## L1₂ Al₃Sc Σ3 (112)[11̄0] symmetric tilt grain boundary with W replacing Sc, 0.61 solute atoms per nm²
RPBE results
remark: not checked against measurements
ΔE_seg, most stable site, referenced to the like site in bulk Al₃Sc (negative for binding): -1.13 eV